First-principles data

## B3As2P [Imm2]
HSE06+D3 results
net magnetic moment: 0.00 μB/atom

## γ-P3N5 [Imm2]
r²SCAN+rVV10 results
net magnetic moment: 0.00 μB/atom

## LaBO3 [R-3c]
r²SCAN results
net magnetic moment: 0.00 μB/atom

## Ti9Sn4C6 [P-3m1]
r²SCAN results
net magnetic moment: 0.00 μB/atom

## TiWBC [Cmcm]
r²SCAN results
net magnetic moment: 0.00 μB/atom

## HfZr2Se6 [P-3m1]
r²SCAN+D4 results
net magnetic moment: 0.00 μB/atom

## SrZn3Al2 [Cmmm]
LDA results
net magnetic moment: 0.00 μB/atom

## NiMnAl2O6 [R3]
r²SCAN+U results
net magnetic moment: 0.10 μB/atom

## La3Co4Si2B2Br [I-4m2]
r²SCAN results
net magnetic moment: 0.00 μB/atom

## KPt4 [P63/mmc]
r²SCAN results
net magnetic moment: 0.00 μB/atom

## BaSc2IrGe [P4/nmm]
r²SCAN results
remark: the magnetic order is undecided
net magnetic moment: 0.13 μB/atom

## Ta48CrSi15 [P1]
r²SCAN results
net magnetic moment: 0.00 μB/atom

## Tl3LuAlCl15 [C2221]
r²SCAN results
net magnetic moment: 0.00 μB/atom

## CsLa8Au2Sn2As5Te2 [R-3m]
r²SCAN+rVV10 results
net magnetic moment: 0.00 μB/atom

## MnRhPdGa [P21/m]
r²SCAN results
net magnetic moment: 0.00 μB/atom

## FeNi3Si2P10 [P-1]
r²SCAN results
net magnetic moment: 0.00 μB/atom